Calculated properties

DFT (r2SCAN) gives MnAuSb2 in Pm, No. 6 a total magnetic moment per atom of 1.0 μ_B/atom.
r2SCAN shifted to the HSE06 gap gives Lu3AgO6 in P-1, No. 2 a calculated absorption onset relative to the band gap of 0.35 eV, a direct absorption edge (α = 10 μm⁻¹) of 2.84 eV, a direct absorption coefficient at 589 nm of 0.00 per μm and an ideal solar cell efficiency for a 0.5 μm thick absorber with direct absorption only of 10.5 %.
DFT (r2SCAN) predicts that Li3NpSn2Se6 in C2/m has a density of states at the Fermi level with spin-orbit coupling of 0.31 per eV per atom.
DFT (r2SCAN) gives Sr3ScTa2O9 in P-3m1, No. 164 a mean Bader effective charge QB of Sr of 1.63 e, a mean Bader effective charge QB of Sc of 2.04 e, a mean Bader effective charge QB of Ta of 2.83 e and a mean Bader effective charge QB of O of -1.40 e.
DFT (r2SCAN) predicts that ThAu in Cmcm, No. 63 has a Th 6d PDOS per atom integrated over occupied states of 2.9, a centre of gravity of the occupied Th 6d states with respect to the Fermi energy of -2.37 eV, a Th 5f PDOS per atom integrated over occupied states of 0.5, a centre of gravity of the occupied Th 5f states with respect to the Fermi energy of -1.97 eV, an Au 5d PDOS per atom integrated over occupied states of 9.4 and a centre of gravity of the occupied Au 5d states with respect to the Fermi energy of -5.42 eV.
DFT (r2SCAN) gives FeRhIr2 in P4/mmm, No. 123 a total magnetic moment per atom of 0.0 μ_B/atom.
DFT (r2SCAN) gives ScAuGa in Pnma, No. 62 a colour parameter L* of 74, an a* (CIELAB colour) of -1, a colour coordinate b* of 4 and a C*ab of 4.
DFT (r2SCAN) gives Yb2YSbO6 in P2_1/c, No. 14 a colour parameter L* of 51, an a* (CIELAB colour) of -6, a colour coordinate b* of 18 and a C*ab of 19.
DFT (r2SCAN) predicts that SmPS in Pnma has a P–P nearest-neighbor distance of 2.24 Å and a nearest-neighbour Sm–S distance of 2.79 Å.
DFT (r2SCAN) gives Sc8Si3Te4S in R-3m, No. 166 a mean imaginary dielectric constant ε₂ due to interband transitions at wavelengths of 800 to 2500 nm of 8.4.
DFT (r2SCAN) predicts that Ba2Mg17 in R-3m, No. 166 (remark: metallic, and in good metals electrons carry most of the heat) has an electronic thermal conductivity κe at 300 K estimated using the Wiedemann-Franz law of 22 W/m-K, a bulk/shear modulus ratio of 1.42, a longitudinal speed of sound of 5.27 km s⁻¹, a transverse sound velocity of 3.17 km s⁻¹, a mean sound speed of 3.51 km s⁻¹, a θD of 350 K and a κ_min of 0.72 W/m-K.
DFT (r2SCAN) predicts that NdPdSb in P6_3/mmc, No. 194 has a mean Bader effective charge QB of Nd of 1.64 e, a mean Bader effective charge QB of Pd of -0.86 e and a mean Bader effective charge QB of Sb of -0.78 e.